{"formula": "CoNiGe", "sg": "No. 189", "case": "(101̄0) surface plane, 11.4 Å slab", "xc": "PET-OMat-S (machine-learned potential)", "surface energy [J/m2]": 1.77}
{"formula": "Ti₃Pd₄In₂", "sg": "No. 164", "case": "(101̄0) surface plane, 15.4 Å slab", "xc": "MACE-MPA-0 (machine-learned potential)", "surface energy [J/m2]": 1.41}
{"formula": "Ta₃WRu₂", "sg": "No. 74", "case": "(001) surface plane, 13.4 Å slab", "xc": "HSE06", "remark": "doubtful: it includes the strain energy of another functional's geometry", "surface energy [J/m2]": 3.13}
{"formula": "Sr₄PbS₅", "sg": "No. 139", "case": "(100) surface plane, 6.3 Å slab", "xc": "r²SCAN+rVV10", "surface energy [J/m2]": 1.05}